We ran an optimally tuned hybrid (PBE-based) on W18CS35 [P3m1] and found that its tuned share of exact exchange at short range is 7.1 % and its spread of the Wannier function that it's tuned on is 4.42 Å².

When CdO₃Sn [R3c, #161] is calculated with an optimally tuned hybrid (PBE-based), the tuned share of exact exchange at short range is 23.2 % and the spread of the Wannier function that it's tuned on is 0.99 Å².

When Ba₃Be₂O₈Sr₃ [P1, #1] is calculated with an optimally tuned hybrid (PBE-based), the tuned share of exact exchange at short range is 25.2 % and the spread of the Wannier function that it's tuned on is 1.68 Å².

When As₂HfO₇ [P2₁, #4] is calculated with an optimally tuned hybrid (PBE-based), the tuned share of exact exchange at short range is 30.8 % and the spread of the Wannier function that it's tuned on is 0.90 Å².

We ran an optimally tuned hybrid (PBE-based) on Ba2TaAs3 [Pnma] and found that its tuned share of exact exchange at short range is 22.0 % and its spread of the Wannier function that it's tuned on is 3.99 Å².

When AlBaO₆SrTa [F4̄3m, #216] is calculated with an optimally tuned hybrid (PBE-based), the tuned share of exact exchange at short range is 25.8 % and the spread of the Wannier function that it's tuned on is 1.54 Å².

We ran an optimally tuned hybrid (PBE-based) on LaS₃Sb [P2₁/c, #14] and found that its tuned share of exact exchange at short range is 27.0 % and its spread of the Wannier function that it's tuned on is 2.49 Å².

We ran an optimally tuned hybrid (PBE-based) on InPO4 [I41/amd] and found that its tuned share of exact exchange at short range is 31.4 % and its spread of the Wannier function that it's tuned on is 0.87 Å².

We ran an optimally tuned hybrid (PBE-based) on O₄SbSc [P2₁/c, #14] and found that its tuned share of exact exchange at short range is 26.8 % and its spread of the Wannier function that it's tuned on is 0.95 Å².

We ran an optimally tuned hybrid (PBE-based) on monoclinic Ge₂In₂O₇ and found that its tuned share of exact exchange at short range is 31.5 % and its spread of the Wannier function that it's tuned on is 0.88 Å².

We ran an optimally tuned hybrid (PBE-based) on CdHgMgTe₄Zn [I4̄, #82] and found that its tuned share of exact exchange at short range is 34.5 % and its spread of the Wannier function that it's tuned on is 3.50 Å².

We ran an optimally tuned hybrid (PBE-based) on AsCd₂Se₂Y [P3̄m1, #164] and found that its tuned share of exact exchange at short range is 24.2 % and its spread of the Wannier function that it's tuned on is 4.29 Å².

We ran an optimally tuned hybrid (PBE-based) on Ba₅Nb₂O₁₇Rb₃TiV [P1, #1] and found that its tuned share of exact exchange at short range is 24.1 % and its spread of the Wannier function that it's tuned on is 1.35 Å².

When AlGaSb₂ [I4̄2d, #122] is calculated with an optimally tuned hybrid (PBE-based), the tuned share of exact exchange at short range is 27.2 % and the spread of the Wannier function that it's tuned on is 3.93 Å².

When α-SSn is calculated with an optimally tuned hybrid (PBE-based), the tuned share of exact exchange at short range is 20.9 % and the spread of the Wannier function that it's tuned on is 2.69 Å².

When KLaCu2Sb2S6 [Pmn21] is calculated with an optimally tuned hybrid (PBE-based), the tuned share of exact exchange at short range is 25.9 % and the spread of the Wannier function that it's tuned on is 2.59 Å².